Simulation summary

amorphous In-Ga-Zn-O (In:Ga:Zn = 2:1:3), In atom (bonded to 5 O; 2.88 Å from the defect) at interstitial H (charge +1; as a hydroxyl; nearest metals Zn at 2.3 Å, Ga at 2.5 Å, Ga at 2.6 Å, In at 2.6 Å and In at 2.9 Å)
functional: LAK on r2SCAN geometries
remark: such values missed their lab check, which had only other elements; a learned potential made the glass
¹¹⁵In quadrupole coupling C_Q (eQV_zz/h): 89 MHz

otherwise H-covered Si(110), band of the bend of SiH bonded to three Si (2 modes per cell) at the reacting site after the step Ge2H6(g) → Ge2H5* + H* (at two bonded surface atoms (bare Si and bare Si)), 1.3 nm² cell
functional: rev-vdW-DF2
remark: the product may have lower forms
intensity-weighted average harmonic wavenumber: 612 cm^-1

amorphous In-Ga-Zn oxide (In:Ga:Zn = 4:1:1), O atom (neighbours Zn at 2.02 Å (which has 5 O), Zn at 2.03 Å (5 O), In at 2.11 Å (5 O), In at 2.26 Å (6 O)), defect-free, quenched sample 7, 1 eV broadening, energy scale calibrated to ZnO's measured peak
functional: r2SCAN with a full core hole
remark: not checked against measurements; a learned potential made the glass
O K-edge XANES peak height (absolute cross section, peak 1 of 3): 1.03 Mb
oxygen K-edge photoabsorption cross section at peak 2 of 3: 0.79 Mb
absolute height of the 3rd of 3 oxygen K-edge absorption peaks: 0.75 Mb

Al(CH3)2Cl* → Al(CH3)Cl* + CH3* on Br-precovered, Al-terminated Al3Ta(110) (7.2 Br/nm²), slab cell with a surface area of 1.4 nm²
functional: harmonic transition-state theory on r2SCAN+rVV10//rev-vdW-DF2
remark: the same calculation in rev-vdW-DF2 missed its lab check on clean surfaces' barriers; the barrier may be far too high, as the path may not begin at the reactant's lowest pose; the surface itself rearranges; counts from the reactant's rearranged layer; the top may be too high, as its layer is in a higher form than the reactant's; may include a further rebuilding of the surface; may be too fast, as any rise to the separated fragments isn't counted
log10 of the reactive uptake coefficient at 300 °C, excluding site blocking by the layer: -12.1

Ti-doped tetragonal HfO2 (P42/nmc) with 12.5% of the cation sites substituted, polar-phase (001) in-plane lattice, ε_∥ = -2%, this phase in its lowest-energy epitaxial orientation, single quasirandom Hf28Ti4O64 supercell
functional: HSE06 on r2SCAN+rVV10 geometries
remark: not checked against measurements; the tetragonal cell is distorted, and is tetragonal only on average
HOMO energy relative to the polar Pca2_1 film, anion-aligned: -0.19 eV
lowest unoccupied level relative to that of the polar Pca21 film, aligned at the anions: 0.19 eV

fluorinated Y2O3(111) surface of the bixbyite phase at a F coverage of 3.1 nm⁻², reaction Y* + 3 F* + 3 SiH4(g) → Y vacancy + YH3(g) + 3 SiH3F(g) at a top Y atom (originally bonded to 3 O and 3 F), 1.94 nm² slab cell
functional: r2SCAN+rVV10
remark: this method missed its lab check on which materials etch
total reaction energy per atom removed: 12.73 eV

m-HfO2, tungsten-vacancy pair (W_{Hf}–V_{O}), charge -2, spin 1, on the O site with 3 Hf at a mean 2.08 Å, about C1 symmetry, nucleus: Hf with 7 O at 2.04 to 2.25 Å, 3.83 Å from the atom with the most spin
functional: r2SCAN on HSE06 geometries
remark: hardly checked against measurements for such a metal; the ground state is unsure; the isotropic part lacks core polarization
¹⁷⁷Hf Fermi contact hyperfine interaction: 6.20 MHz
¹⁷⁷Hf anisotropic hyperfine parameter b (A∥ = a + 2b): -0.24 MHz

bare Ru(0001), surface Ru atom (bonded to 9 Ru, and to 2 C of the adsorbate; 0.1 Å above the adsorbate-free surface's top heavy atom; one of 2 alike) beside intact adsorbed ZrCp(NMe2)3, coverage 0.99 per nm²
functional: r2SCAN on r2SCAN+rVV10 geometries
remark: partly dissociated, with a bond stretched by over 18%
Q_Bader of Ru (ground state): 0.09 e
Bader atomic charge q(Ru) in the core-hole final state, hole charge counted: -0.22 e

Ni3Al (space group Pm-3m, cubic), randomly distributed Ni_Al substitutional defects, 12% Al-site defects, equivalent to 2.9 in every 100 lattice sites, spins initialized ferromagnetically
functional: DFT-PBEsol
rms displacement u_rms of atoms from their lattice sites: 0.02 angstrom
maximum principal strain across cells, referenced to the volume-matched perfect crystal, with an uncertainty of up to 2 percentage points: 0.2 %

the gas-phase ligand exchange AlHCl2 + SiH4 → AlH2Cl + SiH3Cl
functional: PW6B95-D3(BJ)//ωB97X-D3(BJ)
remark: not checked against measurements
ΔH_r(T = 298 K): 70.8 kJ/mol

anatase TiO2 co-doped with 1 B on Ti and 1 F on O sites per 16 formula units, most stable configuration found, fully relaxed cell, P1 symmetry, ideal anatase axes with a ≤ b
functional: DFT (LDA)
remark: not checked against measurements; includes local shifts around the defects
average polar shift of Ti in the a direction: 0.006 angstrom
b component of the average Ti polar displacement: 0.005 angstrom
mean polar off-centring of titanium along the c axis: 0.018 angstrom

Si dangling bond (backed by two C and one N) with added NH2 near the interface of nitrided SiO2 on 4H-SiC(11-20), 0.7 Å into the 4H-SiC from interface 2
functional: DFT (r2SCAN)
remark: one site in one model; its depth differs with its charge; this method missed its lab check
r(N-H) at charge 0: 1.006 angstrom
harmonic-approximation N-H stretch wavenumber ν̃ at q = 0: 3609 cm^-1
anharmonic N-H stretch vibration wavenumber, q = 0: 3453 cm^-1
harmonic ν̃(N–D) for defect charge 0: 2637 cm^-1
anharmonic N-D stretch wavenumber at charge state 0: 2553 cm^-1

F-43m phase of BP with Sn-for-B substitution at 3.12% of the B positions (doping level 1.3×10²¹ cm⁻³), periodically repeated neutral dopants, lattice constants fixed at the undoped r2SCAN values, no SOC
functional: TASK on r2SCAN geometries
remark: the same calculation in HSE06 missed its lab check
calculated change in E_g with doping (host-like valence edge to host-like conduction edge): -0.162 eV

ZrO2(001) (monoclinic, clean surface), ordered monolayer of the phosphonic acid C6H7O3P (R-PO(OH)2 → RPO3H* + H*, R = phenyl, H* on a surface anion), molecular coverage 2.48 nm⁻², 2 per periodic cell
functional: rev-vdW-DF2
remark: not checked against measurements; the surface may rebuild to a lower form; protons moved, so the layer isn't quite the equation's product; includes a rearrangement of the surface
SAM formation energy per molecule vs the unfunctionalized surface and gas-phase precursor (negative if exothermic): -3.82 eV
monolayer formation energy per unit area from the uncoated surface and the gas (negative if favourable): -9.5 eV/nm²

La2O3(0001) (hexagonal phase, clean surface), F atom (bonded to 3 La of the surface; F-surface La 2.36 to 2.98 Å) of reacted XeF2 (split into Xe (on La) and 2 × F (on La)), at a coverage of 0.83/nm²
functional: HSE06 ΔSCF on r2SCAN+rVV10 geometries
remark: not checked against measurements; other products may be lower; a little less sure, as it converged slowly
ΔBE(F 1s) vs. F bonded to Xe in XeF2(g): -3.08 eV

wz-ZnO with a cation-site Co concentration of 4.17%, zero stress, one Zn46Co2O48 SQS supercell, best unconstrained minimum-energy path found for switching 48 f.u.
functional: r2SCAN+rVV10
remark: not checked against measurements; a structure has almost no gap, so the k-mesh may be too coarse
energy barrier to polarisation reversal, ΔE_b: 66.3 meV per formula unit

the reaction NiCp(NO)* → Ni(cyclo[CCHCHCHCH])(NO)* + H* on Si-terminated NiSi2(111) precovered with 2.6 N(CH3)2 per nm², 1.15 nm² cell
functional: harmonic transition-state theory on RPBE//rev-vdW-DF2
remark: the barrier may be too low, as DFT didn't follow the whole path; may be too fast, as any rise to the separated fragments isn't counted; the reactant is unbound in this method, so this means little
log10 k_f(200 °C) in s⁻¹: -5.5
log10 k_f(300 °C) in s⁻¹: -2.3
log10 k_f(400 °C) in s⁻¹: -0.1

am-Ga2O3, Ga atom (bonded to 5 O; 2.62 Å from the defect) at interstitial H (charge +1; as a hydroxyl; nearest metals Ga at 2.4 Å, Ga at 2.4 Å, Ga at 2.6 Å, Ga at 2.7 Å and Ga at 3.4 Å)
functional: DFT (r2SCAN)
remark: not checked against measurements; a learned potential made the glass; without the cell's charged background, about 0.2 eV higher per unit of positive charge; with the core hole its sign may differ
initial-state Ga 1s core-level binding energy shift relative to the Ga average in the defect-free film: 0.71 eV
initial-state contribution to the Ga 1s binding energy shift, referenced to the same atom with no defect present: 0.28 eV

bare Ir(111) surface, Br atom (bonded to Ti, and to Ir of the surface; one of 3 alike) of intact adsorbed TiBr4, at a coverage of 0.98/nm²
functional: PBEsol ΔSCF on r2SCAN+rVV10 geometries
remark: not checked against measurements
ΔBE(Br 3d5/2) vs. Br bonded to Ti in TiBr4(g) (adsorbate-free surface work function Φ added): -1.73 eV

W (space group Pm-3n), Ta migration by the vacancy mechanism, on W's site, paired with a vacancy of W
functional: DFT (r2SCAN)
remark: this method missed its lab check on differences between solutes
diffusion activation energy at the equilibrium vacancy concentration: 6.91 eV
extrinsic diffusion activation energy (fixed vacancy concentration): 3.15 eV

4H-SiC (space group P63mc, hexagonal), substitutional indium impurity at the silicon site (In_{Si}), 4H polytype, charge 0, spin 1/2, on the hexagonal site of Si, about C1 symmetry, nucleus: C with 4 Si at 1.88 to 1.89 Å, 6.39 Å from the atom with the most spin
functional: hybrid DFT (HSE06)
smallest-magnitude principal component of the carbon-13 HFC tensor: -0.98 MHz
¹³C hyperfine tensor eigenvalue with the second-largest absolute value: -1.07 MHz
¹³C hyperfine principal value A_zz (largest in magnitude): 26.0 MHz
core-polarization contribution to the ¹³C isotropic hyperfine coupling constant: -10.3 MHz

Hf2Si2O5N2 in non-crystalline form, reaction Si-N + H2 → Si-H + H-N of one molecule with one Si-N bond, at one 1.74 Å bond picked as typical, with the attacked Si bonded to 1 O and 3 N, and the leaving N to 2 Si and 1 Hf at angles of 91° and 138° to the bond
functional: r2SCAN+rVV10
remark: a learned potential made the glass
ZPE correction to the energy of the reactant complex (relative to the isolated molecule and pristine glass): 0.11 eV

the aqueous cleavage of the Si-C bond of Si(OH)3-C6H5 (a cluster model of a low-k film, as made or after a plasma) by HF, 3 further explicit waters, etchant at 1 mol/L, direct path with no adduct
functional: LC-ωPBE-D3(BJ)/SMD//B3LYP-D4
remark: this method missed its lab check
Gibbs energy of activation at 25 °C taken as the largest increase from the reactants or any preceding minimum: 129.2 kJ/mol
log10 k (Eyring, per bond, k in s⁻¹, 25 °C, 1 M etchant): -9.8

bare Mo(110) surface, Br atom (in BrSi; bonded to Si) of reacted SiBr4 (split into BrSi (on Mo) and 3 × Br (on Mo)), at a coverage of 0.89/nm²
functional: RPBE ΔSCF on r2SCAN+rVV10 geometries
remark: its lab check passed, but had no case like this; other products may be lower; a charge-transfer final state, so the main line may lie higher
Br 3d5/2 binding energy (referenced to the Fermi level, calibrated to one measured line): 69.05 eV